DFT results

DD-PBE0 on HSE06 geometries run on 4H-SiC, Ta(Si), 4H polytype, charge 0, spin 1/2, on the quasi-cubic site of Si, about C1 symmetry, nucleus: Si with 4 C at 1.85 to 1.89 Å, 3.18 Å from the atom with the most spin, mean of 2 alike (remark: not fully relaxed) finished: net unpaired spin inside the atomic Voronoi polyhedron = 0.014 electrons
LAK ΔSCF on r²SCAN geometries run on amorphous 5:1:6 indium-gallium-zinc oxide, Ga atom (with a share of the trapped electrons; neighbours O at 1.91, 1.92 and 2.02 Å; nearest metal Zn at 2.54 Å; 1.55 Å from the defect) at an O vacancy with one H 2.7 Å away (charge -1; as H on metal; the missing O was bonded to 1 In, 1 Ga and 1 Zn; the metals nearest to the vacant site are Ga at 1.6 Å, Zn at 1.7 Å, In at 2.3 Å, Zn at 3.2 Å and Zn at 3.7 Å) (remark: not checked against measurements; a learned potential made the glass; it may ionize in a larger cell; metals trap two of the electrons, and in HSE06 such forms are almost never as stable as charge +1; without the cell's charged background, about 0.2 eV higher per unit of positive charge) finished: Ga 2p binding energy relative to the average for gallium in the defect-free film = -0.54 eV
rev-vdW-DF2 run on the reaction CH3CNCH2* → CH3CNCH* + H* on Co/Si-terminated CoSi2(110) (remark: not checked against measurements) finished: reaction energy for separately adsorbed reactants and products = 0.36 eV
HSE06 on r²SCAN geometries run on non-crystalline In-Ga oxide of metal composition In:Ga = 1:2, Ga atom (bonded to 4 O; 3.90 Å from the defect) at interstitial H (charge +1; as a hydroxyl; nearest metals Ga at 2.4 Å, In at 2.8 Å, Ga at 2.8 Å, In at 3.0 Å and Ga at 3.1 Å) (remark: such values missed their lab check; a learned potential made the glass) finished: ⁷¹Ga quadrupolar coupling constant C_Q = 18.3 MHz
LDA on r²SCAN+rVV10 geometries run on polar o-phase (Pca21) Hf0.5Zr0.5O2 (101) film with 8 layers of metal ions and vacuum on both sides, polar axis c, Hf and Zr in alternate planes, with 1 × (3 O replaced by 2 N) on each face per 37 Å² cell, faces named by its polarization as cut (remark: not checked against measurements; the film left that phase as it relaxed, and what it became depends on the search) finished: surface excess energy per unit area, averaged over the top and bottom surfaces and referenced to the crystal and free NH3 and H2O at 0 K = 3.896 J m-2, formation energy relative to bulk monoclinic P21/c and gas-phase NH3 and H2O at 0 K = 1162.0 meV per cation, vacuum level difference between the polar faces (positive minus negative) = 0.06 eV
harmonic transition-state theory on optB88-vdW//rev-vdW-DF2 run on the reaction Ru(chd)(CO)3* → Ru(CO)3* + chd* on Ru(10-15) precovered with 11.8 H per nm², 1.69 nm² cell, chd: 1,3-cyclohexadiene (remark: the same calculation in rev-vdW-DF2 missed its lab check on clean surfaces' barriers; an adsorbed state may be short-lived; DFT didn't follow the whole path; may be too fast, as any rise to the separated fragments isn't counted) finished: decadic logarithm of the forward rate coefficient in s⁻¹ at 200 °C = 2.6, decadic logarithm of the forward rate coefficient in s⁻¹ at 300 °C = 4.8, decadic logarithm of the forward rate coefficient in s⁻¹ at 400 °C = 6.4
r²SCAN ΔSCF on HSE06 geometries run on nitrided Si(001)/SiO2 stack, added S atom (bonded to 2 Si at 2.12 to 2.16 Å with an angle of 110°; 0.4 Å into the Si from the interface) at a regular Si-Si bond with added S (charge 0; 0.9 Å into the Si from the interface) in a stack (remark: atoms' shifts narrowly missed their lab check; one small model of the interface) finished: S 2p3/2 BE (vs. Si VBM, calibrated to one measured peak) = 161.36 eV
r²SCAN+rVV10 run on amorphous Si2N2O with 1.7 NH2, 3.4 OH and 3.4 NH per nm², etch step (*N)(*O)2Si(NH2) + HF(g) + H2O(g) → (*N)(*O)2SiF + H2O(g) + NH3(g) (HF replacing NH2, with H2O as the proton's relay), at the Si that starts bonded to O at 1.63, O at 1.64, N at 1.71 and N at 1.72 Å, whose 1.71 Å bond breaks, 1.18 nm² cell (remark: not checked against measurements; one patch of a glass that a learned potential made; one site of one small amorphous model; the surface is metastable, as it has a lower form) finished: co-adsorption energy of the two reactant molecules (negative if bound) = -1.72 eV
RPBE on r²SCAN geometries run on Pd2Si (P-62m), Ir migration by the vacancy mechanism, on Pd's site, paired with a vacancy of Pd (remark: not checked against measurements) finished: binding energy of the solute–vacancy pair (positive values mean binding) = 0.13 eV
HSE06 ΔSCF on HSE06+D3(BJ) geometries run on a-HfO2 on monolayer MoS2, Hf atom (bonded to 6 O at 1.95 to 2.69 Å; 2.5 Å from the defect's centre; 2.5 Å into the amorphous HfO2 from the interface) at an O vacancy (charge +2; 1.1 Å into the amorphous HfO2 from the interface) in a stack (remark: atoms' shifts narrowly missed their lab check; one small model of the interface; the defect has rebonded away from its first site; the frozen core made Hf's shifts 21% too large in test molecules) finished: Hf 4f core-level shift with respect to the mean binding energy in the interior of a-HfO2 without the defect = 0.03 eV
ωB97M-V/SMD//B3LYP-D4 run on the fourth intermediate in the aqueous cleavage of the Si-N bond of SiF3-N(SiH3)2 (a cluster model of silicon nitride) by H2O2 (keeping its O-O bond), 3 further explicit waters, etchant at 1 mol/L, associative path; at this point: adduct finished: Si-N Wiberg bond order (bond to the leaving group) = 0.43, partial charge on the central Si from IAO population analysis = 1.92 e, IAO-derived partial atomic charge on the N being displaced = -1.09 e
PBE0-D3(BJ)/SMD//B3LYP-D4 run on the aqueous oxidation of the Ge-Ge bond of Ge(GeH3)(SiH3)(OH)-GeH3 (a cluster model of SiGe) by peracetic acid, 3 further explicit waters, etchant at 1 mol/L, one-step oxidation (remark: this method missed its lab check) finished: ΔG‡ relative to separated reactants for 2 Ge-O bonds forming, Ge-Ge bond breaking, O-O bond breaking and H transfer, 25 °C = 107.1 kJ mol⁻¹
HISS run on bixbyite In2O3 (Ia-3), Hf on In's site next to a vacancy of O, on the In site with 6 O neighbours at a mean 2.19 Å, net spin 1 μB at charge +2 and 0 μB at charge +1 (remark: the pair isn't bound at some charges; the host also self-traps holes; from an extrapolated curve; such barriers missed their lab check, and real ones can be far lower) finished: ΔEb for h⁺ capture (Marcus), initial charge state +1 = 1.42 eV
r²SCAN+rVV10 with HSE06 band edges run on Al4Sb3As (P-43m), B(Sb), ordered phase of the alloy, optimal growth conditions for incorporation, chemical potentials of -0.1 eV (B) and -0.48 eV (Sb) relative to their elemental references (remark: not checked against measurements) finished: formation energy in the -2 charge state with the Fermi level at the valence band maximum = 3.53 eV, defect formation energy at mid-gap = 2.10 eV
PBEsol on HSE06 geometries run on zinc-blende SiGe (F-43m), Ir on Si's site, an ordered alloy, charge 0, spin 1/2, about C3v symmetry, nucleus: Ge with 1 Ir at 2.39 Å and 3 Si at 2.39 Å, 2.39 Å from the atom with the most spin (remark: rough, as it's sensitive to the k-mesh; the isotropic part lacks core polarization) finished: isotropic ⁷³Ge hyperfine constant = -6.00 MHz, uniaxial part (A∥ − A_iso)/2 of the Ge-73 hyperfine tensor = -5.55 MHz
r²SCAN run on IrAl (Pm-3m), Mo migration by the vacancy mechanism, on Al's site, paired with a vacancy of Al finished: Bader charge of Mo in the lowest-energy configuration = 0.93 e, μ(Mo) in the lowest-energy state = 1.47 μB, defect-induced volume change upon relaxation, lowest-energy state = -1.4 Å^3, shortest Mo-Ir distance in the lowest-energy state = 2.61 Å, shortest Mo-Al distance in the lowest-energy state = 2.96 Å